Crystal; Case; Functional; Remark; Result
amorphous Ga-Zn-O with Ga:Zn = 1:2; "Zn atom (neighbours O at 1.92, 1.94 and 2.27 Å; H at 1.58 Å; nearest metal Zn at 2.73 Å; 1.58 Å from the defect) at interstitial H (charge -1; as H on metal; nearest metals Zn at 1.6 Å, Zn at 2.0 Å, Zn at 2.7 Å, Zn at 2.9 Å and Zn at 3.0 Å)"; LAK on r2SCAN geometries; "such values missed their lab check; a learned potential made the glass; usually not the lowest form at this charge; includes a lasting rearrangement of the glass"; "C_Q (e²qQ/h) of ⁶⁷Zn 36.2 MHz; asymmetry parameter η of the electric field gradient tensor 0.80"
amorphous In-Ga-Zn oxide (In:Ga:Zn = 1:3:6); Zn atom (bonded to 4 O at 1.93 to 2.02 Å) (the higher in coupling of 2 such), defect-free, quenched sample 7; DFT-r2SCAN; "such values missed their lab check; a learned potential made the glass"; "C_Q (e²qQ/h) of ⁶⁷Zn 16.6 MHz; asymmetry parameter η of the electric field gradient tensor 0.67"
amorphous Ga-Zn oxide (Ga:Zn = 1:5); "Zn atom (bonded to 4 O; 3.87 Å from the defect) at an O vacancy holding one H (charge -1; as H on metal; the missing O was bonded to 5 Zn; nearest metals Zn at 2.0 Å, Zn at 2.0 Å, Zn at 2.2 Å, Zn at 2.4 Å and Zn at 2.5 Å)"; DFT-r2SCAN; "such values missed their lab check; a learned potential made the glass; it may ionize in a larger cell; metals trap two of the electrons, and in HSE06 such forms are almost never as stable as charge +1"; "C_Q (e²qQ/h) of ⁶⁷Zn -11.9 MHz; asymmetry parameter η of the electric field gradient tensor 0.53"
amorphous In-Zn oxide (In:Zn = 1:5); "Zn atom (bonded to 4 O; 2.81 Å from the defect) at interstitial H (charge +1; as a hydroxyl; nearest metals Zn at 2.4 Å, Zn at 2.6 Å, Zn at 2.6 Å, Zn at 2.8 Å and Zn at 2.9 Å)"; LAK on r2SCAN geometries; "such values missed their lab check; a learned potential made the glass; includes a lasting rearrangement of the glass"; C_Q (e²qQ/h) of ⁶⁷Zn 21.6 MHz